amorphous-phase Al3O3N, reaction Al-O + HBr → Al-Br + H-O of one molecule with one Al-O bond, at one 1.95 Å bond picked for a low transition state, with the attacked Al bonded to 4 O and 1 N, and the leaving O to 3 Al at angles of 109° and 138° to the bond, in the product by r2SCAN+rVV10 (remark: a learned potential made the glass; other bonds change too; the molecule falls apart with no barrier) => net charge on the attacked Al by Bader partitioning 2.47 e, net atomic charge of the leaving O from Bader analysis -1.53 e, Bader charge on the Br atom of the molecule -0.78 e, net Bader charge on the transferring H 0.63 e